Calculated properties

orthorhombic PtSi (001) surface [Pnma, orthorhombic], 11.8 Å thin film
functional: r2SCAN
surface energy: 1.60 J/m2

ordered GaAs0.4Sb0.6 (100) surface [Imm2, orthorhombic], 8.4 Å thin film
functional: PBEsol
surface energy: 0.58 J/m2

ordered Mg0.25Cd0.25Zn0.5O (010) surface [Amm2, orthorhombic], 7.9 Å thin film
functional: r2SCAN
remark: doubtful: it includes the strain energy of another functional's geometry
surface energy: 2.65 J/m2

In2AlP3 [P-3m1], (10-10) surface, 6.5 Å film
functional: PBEsol
surface energy: 0.64 J/m2

Ta2CaO6 (100) surface [P42/mnm, tetragonal], 4.9 Å thin film
functional: PBE
surface energy: 0.73 J/m2

ordered InP0.5As0.5 (001) surface [P213, cubic], 3.7 Å thin film
functional: PBE
surface energy: 0.25 J/m2

Cd2NF (11-20) surface [R-3m, rhombohedral], 3.5 Å thin film
functional: PET-MAD-S 1.6 (machine-learned potential)
surface energy: 0.94 J/m2

Al6Co (010) surface [Immm, orthorhombic], 7.5 Å thin film
functional: r2SCAN
remark: doubtful: it includes the strain energy of another functional's geometry
surface energy: 1.27 J/m2

Ag (111) surface, 12.0 Å thin film
functional: PBE
surface energy: 0.75 J/m2
experimental value: Ag (Fm-3m): mean surface energy = 1.14 J/m² (crystal-vapor)

alpha-MoSi2 (001) surface [I4/mmm, tetragonal], 3.9 Å thin film
functional: WC
remark: doubtful: it includes the strain energy of another functional's geometry
surface energy: 2.48 J/m2

FePd2Ni4 [C2/m], (100) surface, 4.2 Å film
functional: PET-OMat-S (machine-learned potential)
surface energy: 2.00 J/m2

Ni2PtCo2 (11-20) surface [R3m, rhombohedral], 6.4 Å thin film
functional: PBE
remark: doubtful: it includes the strain energy of another functional's geometry
surface energy: 2.41 J/m2

ordered Hg0.8Zn0.2S (11-20) surface [R3m, rhombohedral], 8.3 Å thin film
functional: LDA
remark: doubtful: it includes the strain energy of another functional's geometry
surface energy: 0.34 J/m2

TaScO4 (100) surface [Cmmm, orthorhombic], 10.1 Å thin film
functional: MACE-MPA-0 (machine-learned potential)
surface energy: 1.79 J/m2

CsCl-type AlIr (110) surface, 10.5 Å thin film
functional: PBE
remark: doubtful: it includes the strain energy of another functional's geometry
surface energy: 1.83 J/m2

hcp Cd (0001) surface [P63/mmc, hexagonal], 7.9 Å thin film
functional: PBEsol+D3(BJ)
remark: doubtful: it includes the strain energy of another functional's geometry
surface energy: 0.70 J/m2
experimental value: Cd (phase not stated): mean surface energy = 0.675 J/m² (563 to 573 K)

MoTi (010) surface [Cmmm, orthorhombic], 13.8 Å thin film
functional: r2SCAN
remark: doubtful: it includes the strain energy of another functional's geometry
surface energy: 2.36 J/m2

TiCu4S4 (001) surface [I-42m, tetragonal], 10.5 Å thin film
functional: WC
remark: doubtful: it includes the strain energy of another functional's geometry
surface energy: 0.33 J/m2

AlGa2Sb3 (11-20) surface [P3m1, trigonal], 4.4 Å thin film
functional: PET-MAD-S 1.6 (machine-learned potential)
surface energy: 0.51 J/m2

Pd2CaSi2 (100) surface [I4/mmm, tetragonal], 6.2 Å thin film
functional: PBEsol
surface energy: 1.34 J/m2

AlGa2As3 (11-20) surface [P3m1, trigonal], 8.1 Å thin film
functional: r2SCAN
remark: doubtful: it includes the strain energy of another functional's geometry
surface energy: 0.75 J/m2

zinc-blende BP (110) surface [F-43m, cubic], 14.4 Å thin film
functional: PBEsol
surface energy: 2.21 J/m2

NiLa2Si3 (11-20) surface [P-6m2, hexagonal], 4.0 Å thin film
functional: PBE
remark: doubtful: it includes the strain energy of another functional's geometry
surface energy: 1.13 J/m2

ZnO (100) surface [P42/mnm, tetragonal], 11.0 Å thin film
functional: LDA
surface energy: 1.06 J/m2

MnRuO4 (010) surface [Cmmm, orthorhombic], 6.4 Å thin film
functional: PBE
remark: doubtful
surface energy: 0.67 J/m2

wurtzite MgSe (10-10) surface, 18.3 Å thin film
functional: r²SCAN+D3(BJ)
remark: doubtful: it includes the strain energy of another functional's geometry
surface energy: 0.62 J/m2

C49 TiSi2 (001) surface, 7.1 Å thin film
functional: optB88-vdW
remark: doubtful: it includes the strain energy of another functional's geometry
surface energy: 1.65 J/m2

Mo2Ti (010) surface [Fmmm, orthorhombic], 9.1 Å thin film
functional: PET-OMAD-S (machine-learned potential)
surface energy: 2.52 J/m2

FeCuSrO3 (010) surface [Amm2, orthorhombic], 7.9 Å thin film
functional: MACE-MPA-0 (machine-learned potential)
surface energy: 0.75 J/m2

LaNiSi [I41md], (110) surface, 7.3 Å film
functional: PBE
remark: doubtful: it includes the strain energy of another functional's geometry
surface energy: 1.14 J/m2

baddeleyite-type TaNO (001) surface, 5.1 Å thin film
functional: MACE-MPA-0 (machine-learned potential)
surface energy: 1.23 J/m2

ordered Ga0.5Al0.5As0.5Sb0.5 (11-20) surface [R3m, rhombohedral], 4.2 Å thin film
functional: PBEsol
surface energy: 0.53 J/m2